First-principles data

- CHCCHCC on Al/Ir-terminated IrAl(110) at an initial Al adatom coverage of 15.6 × 10¹⁴ cm⁻², periodic surface cell of 1.02 square nanometres: optB88-vdW//rev-vdW-DF2 (remark: the same calculation in rev-vdW-DF2 missed its lab check on clean surfaces; the surface itself rearranges) ΔE_form (ref. CH4(g) and H2(g)) 7.10 eV, ΔE_ads relative to the clean surface (positive = weaker adsorption) -0.10 eV
- amorphous In-Ga-Zn oxide (In:Ga:Zn = 2:3:1), O atom (bonded to 2 In and 1 Ga at 1.84 to 2.16 Å), defect-free, quenched sample 8: DFT (r2SCAN) (remark: such values missed their lab check; a learned potential made the glass) ¹⁷O NMR quadrupolar coupling parameter C_Q 4.56 MHz, EFG asymmetry parameter η 0.14
- Al2O3 on GaN(0001), Al atom (bonded to 4 O at 1.73 to 1.82 Å; 3.2 Å from the defect's centre; 1.6 Å into the amorphous Al2O3 from the interface at the Ga face (0001) of GaN) at an O vacancy with added H (charge +3; 2.7 Å into the amorphous Al2O3 from the interface at the Ga face (0001) of GaN) in a stack: PBEsol ΔSCF on HSE06 geometries (remark: atoms' shifts narrowly missed their lab check; one small model of the interface; the glass has partly ordered; includes a wider rearrangement of the stack; atoms move off their sites; the passivant doesn't stay bonded at the defect; the frozen core made Al's shifts 12% off in test molecules) ΔBE (Al 2p, same atom, with defect minus without) 0.75 eV, initial-state part of the defect-induced Al 2p BE shift (same atom, with vs. without the defect) 0.81 eV, final-state contribution to the Al 2p core-level shift relative to the same atom without the defect -0.06 eV
- Nb4N3 (niobium nitride) (space group I4/mmm, No. 139), vacancy-mediated Ga diffusion, on the Nb sublattice, in a pair with one Nb vacancy: DFT (r2SCAN) net Bader charge of the Ga atom in the transition state 0.41 e, m_Ga at the TS 0 μ_B, relaxation volume at the saddle point 0.7 Å^3, minimum Ga-N distance at the transition state 2.19 Å, minimum Ga-Nb distance at the transition state 2.62 Å
- 4H-SiC, Si(C)–Ti(Si), 4H polytype, charge state 0, C_3v symmetry: RPBE at r2SCAN's lattice average Si–Si bond length over 3 bonds to the defect Si 2.182 Å
- reaction AlH(CH3)2* → AlH(CH3)* + CH3* on Al/Ni-terminated NiAl(110) precovered with 3.7 (Cp) per nm², periodic surface cell of 1.64 square nanometres: r2SCAN+rVV10//rev-vdW-DF2 (remark: the same calculation in rev-vdW-DF2 missed its lab check on clean surfaces' barriers; the barrier may be far too high, as the path may not begin at the reactant's lowest pose; any barrier to entering the layer is left out) apparent activation barrier, referenced to the gas-phase reactant -1.12 eV
- monoclinic HfO2 (space group P21/c), Nb on Hf's site next to Y on Hf's site, charge +1, spin 1/2, about C1 symmetry, nucleus: O with 3 Hf at 2.06 to 2.17 Å, 2.62 Å from the atom with the most spin: r2SCAN on HSE06 geometries (remark: in a test radical the isotropic part was over 25% off the all-electron value) ¹⁷O isotropic hyperfine coupling constant -20.2 MHz, ¹⁷O anisotropic hfi parameter (A∥ − a)/2 -18.8 MHz
- GaAl7N8 (space group Cm), K on Al's site, an ordered alloy, on the 2a site with 4 N neighbours at a mean 1.90 Å: hybrid DFT (HSE06) (remark: a lower state may be missing; a further charge may be stable) lowest stable charge state q -2 e
- amorphous HfAl2O5 network, one N2 molecule, at one supercell's bottleneck, with a closest N–O contact of 2.03 Å and its centre 1.89 Å from the nearest atom of the empty host: transition-state theory on r2SCAN+rVV10 (remark: not checked against measurements; a learned potential made the glass; for the intact gas, which may also react with the glass; the gas reacts beyond the saddle; the gas is partly an ion, which semilocal DFT favours; a lower path may be missing; uncertain by an order of magnitude or more; a real film may be far more permeable) cell-specific log10 permeability (mol/(m s Pa), dilute gas, T = 25 °C) -108.6, cell-specific log10 permeability (mol/(m s Pa), dilute gas, T = 200 °C) -74.4, cell-specific log10 permeability (mol/(m s Pa), dilute gas, T = 400 °C) -57.0
- reaction (Cp)* → cyclo[CCHCHCHCH]* + H* on Si-terminated PtSi(011) (axes b < a < c) precovered with 15.8 Si per nm², periodic surface cell of 1.58 square nanometres: optB88-vdW//rev-vdW-DF2 (remark: the same calculation in rev-vdW-DF2 missed its lab check on clean surfaces' barriers; the surface itself rearranges; the layer rearranges into a higher form than its reference, and a lower one may exist; an adsorbed state may be short-lived; the search may have missed a lower arrangement of the layer) Ea from the adsorbed reactant 1.44 eV
- beta-Si3N4 (space group P63/m), Hf on Si's site next to Si on N's site, charge -2, spin 1/2, on the N site with 3 Si at a mean 1.74 Å, about C1 symmetry, nucleus: Si with 3 N at 1.75 to 1.87 Å and 1 Si at 2.46 Å, 2.46 Å from the atom with the most spin: r2SCAN on HSE06 geometries Voronoi spin population of the atom 0.007 electrons
- gaseous Ti2(dmae)4(C2H4O2)2 in the saturated vapor over solid Ti2(dmae)4(C2H4O2)2 (C2H4O2 has SMILES [O-]CC[O-]), molecular crystal, space group P-1, 1 formula unit per primitive cell: rev-vdW-DF2 (remark: this method missed its lab check on differences between like compounds; melting and decomposition are ignored; this method overstates metal-organics' vapor pressures, on average over tenfold; this functional's sublimation energies depend on the pseudopotentials) mole fraction at the temperature giving a vapor pressure of 1 Torr 0.012
- Al(N(CH3)2)Cl2 adsorbed on Al/Cu-terminated θ-CuAl2(101): detailed balance with unit sticking on rev-vdW-DF2 (remark: this method missed its lab check on binding energies) desorption rate constant at 200 °C, log10(k/s⁻¹) -4.0, desorption rate constant at 300 °C, log10(k/s⁻¹) -0.3, desorption rate constant at 400 °C, log10(k/s⁻¹) 2.3
- ZnF2(110) with one added ZnF2 unit, ligand transfer F* + SiCl4 → Cl* + SiFCl3, which hands Cl to the added Zn atom (originally bonded to 5 F), 1.65 nm² cell: ωB97M-V//r2SCAN+rVV10 (remark: not checked against measurements) adsorption energy of the unreacted molecule (negative = exothermic) -0.73 eV, reaction energy to the adsorbed products, referenced to the separated reactants, excluding desorption -1.41 eV, net reaction energy including product desorption, relative to the separated reactants, for the lowest-energy surface form found -0.95 eV
- Si-terminated IrSi(011) surface with one Si atom at 4.5 Å depth replaced by Pd, indices refer to a cell with b < a < c: rev-vdW-DF2 (remark: a whole plane shifted sideways, so it may depend on the slab's size) Pd height above the topmost atoms of the clean surface -4.47 Å, off-site displacement of Pd 0.58 Å, minimum Pd–Ir interatomic distance 2.55 Å, minimum Pd–Si interatomic distance 2.73 Å, Bader charge on Pd -0.08 e, Δr_max (host atoms) 0.70 Å
- AlN (space group P63mc), cleavage through a sheet of Si on Al sites in the (10-10) plane, wurtzite structure, 1.62 Si per nm² or 1 per 4 primitive cells of the plane, neutral cell, cut between atomic planes 1.79 Å apart, with Al and N outermost on both sides, with Si on the relaxed surface after cleaving: DFT (r2SCAN) (remark: may depend on the slab's thickness; may be a surface state) ionization energy from the highest occupied level of the Si-containing surface 3.82 eV
- Si(OSiH3)F2–OSiH3 + H3O⁺(aq) (Si–O acid hydrolysis, SiO2 cluster model), extra explicit waters: 4, etchant: 1 M, mechanism: associative: PBE0-D3(BJ)/SMD//B3LYP-D4 (remark: this method missed its lab check; the change with temperature is unreliable; probably too high, as the hydronium must stay beside the bond) log10 of the reaction rate per bond in 1/s from the Eyring equation at 80 °C with 1 M etchant 1.5, log10 of the reaction rate per bond in 1/s from the Eyring equation at 160 °C with 1 M etchant 1.7
- an O vacancy with added F near the interface of HfO2 on GaN(0001), 0.8 Å into the amorphous HfO2 from interface 1, the Ga face, (0001), of GaN against HfO2: DFT (r2SCAN) (remark: one site in one model; shallow levels aren't counted; includes a wider rearrangement of the stack) stable charge state across the GaN band gap 1 e
- Si46N32C26H28 model of a-SiCN:H at 21 at% H, reaction Si-H + H2 → Si-H + H2 of one molecule with one Si-H bond, one typical 1.46 Å Si–H bond, bonded neighbours: 1 H and 3 N for the target Si, 1 Si for the outgoing H: r2SCAN+rVV10 (remark: the glass is a bond-switching model; this glass's gap and easiest reactions may be those of defects; an exchange, so it measures only a rearrangement of the glass) change in zero-point energy on reaction, from the free gas and the empty glass to the reacted glass and the free by-product 0.00 eV
- the reaction SiH2Cl2* → SiH2Cl* + Cl* on Ni/Si-terminated NiSi(111) precovered with 1.9 (Cp) per nm², 1.54 nm² cell: optB88-vdW//rev-vdW-DF2 (remark: not checked against measurements; an adsorbed state may be short-lived) reaction energy at infinite separation of the adsorbed species -1.50 eV
- amorphous gallium zinc oxide with an atomic Ga:Zn ratio of 1:5, O atom (neighbours Ga at 1.84 Å (which has 4 O), Zn at 1.88 Å (4 O), Zn at 1.91 Å (4 O)), melt-quench model no. 4, without defects: LAK ΔSCF on r2SCAN geometries (remark: not checked against measurements; a learned potential made the glass) EB(O 1s) − ⟨EB(O 1s, defect-free film)⟩ 0.07 eV
- amorphous gallium zinc oxide with an atomic Ga:Zn ratio of 5:1, O atom (neighbours Ga at 1.86 Å (which has 4 O), Ga at 1.89 Å (5 O), Zn at 2.04 Å (4 O)), melt-quench model no. 2, without defects, 1 eV smearing, energy calibration from the experimental ZnO peak position: r2SCAN with a full core hole (remark: not checked against measurements; a learned potential made the glass) maximum cross-section σ_max of the 1st of 2 O K-edge absorption peaks 1.23 Mb, maximum cross-section σ_max of O K-edge absorption peak 2 of 2 0.63 Mb
- RhCl3* dissociation to RhCl2* + Cl* on C2H5/Rh(111) with 5.0 C2H5 species/nm², periodic surface cell of 1.01 square nanometres: harmonic transition-state theory on r2SCAN+rVV10//rev-vdW-DF2 (remark: the same calculation in rev-vdW-DF2 missed its lab check on clean surfaces' barriers; an adsorbed state may be short-lived; it may split as it lands; no saddle, and the path may rise further; the slab's lower magnetic state isn't used; may be too fast, as any rise to the separated fragments isn't counted) log10 of the forward rate constant in s⁻¹ at 200 °C 10.1, log10 of the forward rate constant in s⁻¹ at 300 °C 10.4, log10 of the forward rate constant in s⁻¹ at 400 °C 10.7
- freely suspended single-layer graphene, one impact of a neutral 50 eV Ar atom, perpendicular incidence, impact site 0.1 Å from the centre of the largest hollow among the top atoms, path missing one top C by 1.32 Å and another top C by 1.36 Å, slab temperature 0 K: r2SCAN molecular dynamics (remark: not checked against measurements; one trajectory, not a mean) reflected Ar kinetic energy 2.00 eV, retained energy fraction of reflected Ar 4.0 %, off-normal exit angle of the reflected Ar projectile 20 °, scattering angle θ of reflected argon (from the direction of incidence) 160 °
- bare Cu(100), ordered monolayer of the carboxylic acid C13H10O2 (R-COOH → RCOO* + ½ H2, R = biphenyl-4-yl), 5.26 molecules per nm², 2 per cell: optB88-vdW on rev-vdW-DF2 geometries (remark: this kind of calculation missed its lab check; such changes were mostly too negative; noisy by about 0.05 eV) ΔΦ -1.29 eV
- amorphous In-Ga oxide (In:Ga = 3:1), O atom (bonded to 3 In and 1 Ga at 1.91 to 2.25 Å), defect-free, quenched sample 8: DFT (r2SCAN) (remark: such values missed their lab check; a learned potential made the glass) ¹⁷O NMR quadrupolar coupling parameter C_Q -2.41 MHz, EFG asymmetry parameter η 0.51
- Ge dangling-bond centre with two Ge and one Si neighbours near the interface of SiO2 and relaxed Si0.25Ge0.75(001), 0.5 Å into the Si0.25Ge0.75 from interface 2, total charge 0, reaction: Ge-H + H2O → Ge-OH + H2: r2SCAN+rVV10 + transition-state theory with a kT/h prefactor (remark: one path at one site in one model; the products have a lower arrangement; not checked against measurements) base-10 logarithm of the reverse rate constant (s⁻¹) including zero-point energy at 125 °C 1.0, base-10 logarithm of the reverse rate constant (s⁻¹) including zero-point energy at 400 °C 6.1
- C on Si's site near the interface of nitrided SiO2 on the polar faces of 4H-SiC, 3.2 Å into the 4H-SiC from interface 1, the Si face, (0001), of 4H-SiC against nitrided SiO2, at a site bonded to 4 C: TASK (remark: one site in one model; the same calculation in HSE06 missed its lab check) trap energy ET − EV for the +1/0 transition, with EV of 4H-SiC 0.34 eV, trap energy ET − EV for the 0/-1 transition, with EV of 4H-SiC 2.21 eV
- unmodified RuAl (110) surface, ordered monolayer of the sulfonic acid C8H18O3S (R-SO3H → RSO3* + ½ H2, R = octyl): r2SCAN+rVV10 on rev-vdW-DF2 geometries (remark: not checked against measurements; r2SCAN+rVV10's magnetism here may be an artefact; a small difference, which magnifies errors) reaction energy per additional molecule as coverage goes from 3.19 to 3.99 nm⁻² (negative if favourable) -2.4 eV
- amorphous Zn2SiO4 network, reaction Zn-O + HF → Zn-F + H-O of one molecule with one Zn-O bond, one reaction site selected for a low transition state, bond length 2.04 Å, 5 O on the attacked Zn, 1 Si and 2 Zn on the leaving O, angles to that bond at O of 104° and 125°: PBE0-D3(BJ) on r2SCAN+rVV10 geometries (remark: the same calculation in r2SCAN+rVV10 missed its lab check on reaction energies; a learned potential made the glass; other bonds change too; the search is unsure in glasses with a metal; the molecule falls apart with no barrier) energy of the product minus that of the free molecule plus the empty glass -0.87 eV
- γ-InSe in space group R3m with Cl on 3.12% of its Se sites, N(Cl) = 5.3×10²⁰ cm⁻³, bulk layered solid, neutral supercell doping, In-bonded site (3 neighbors) in the +z half of its layer, frozen undoped r2SCAN+rVV10 lattice, scalar-relativistic (no SOC): LAK on r2SCAN+rVV10 geometries (remark: the same calculation in HSE06 missed its lab check) computed ΔEg on doping (host-like band edges) -0.043 eV
- the gas-phase dissociative ionization e⁻ + TiF4(CO) → TiF4 + CO⁺ + 2 e⁻: CCSD(T)//ωB97X-D3(BJ) (remark: not checked against measurements) reaction threshold energy from thermochemistry at 0 K 14.14 eV